First-principles data

[r²SCAN+rVV10] Si(nPr)(OMe)3 adsorbed on amorphous SiO2 with 4.1 OH per nm², adsorbed without dissociation, 0.69/nm² (remark: one small patch, and a learned potential made the glass; the surface is metastable, as it has a lower form): shortest hydrogen bond donated by surface O-H groups, H···O distance = 1.69 Å, largest change in Si-O bond length on adsorption = 0.028 Å, largest change in C-O bond length on adsorption = 0.027 Å, largest change in Si-C bond length on adsorption = -0.014 Å